r2SCAN run on Ta [No. 229], tensile axis ∥ [111], all other σ_ij = 0 (remark: the structure may change to another form before the highest stress) finished: spacing of the Ta-Ta neighbours stretched most by the load at 9.4% strain in tension = 3.129 angstrom, spacing of the Ta-Ta neighbours stretched most by the load at 10% strain in tension = 3.146 angstrom, spacing of the Ta-Ta neighbours stretched most by the load at 12.5% strain in tension = 3.218 angstrom, spacing of the Ta-Ta neighbours stretched most by the load at 15% strain in tension = 3.289 angstrom, spacing of the Ta-Ta neighbours stretched most by the load at 17.5% strain in tension = 3.361 angstrom, spacing of the Ta-Ta neighbours stretched most by the load at 20% strain in tension = 3.432 angstrom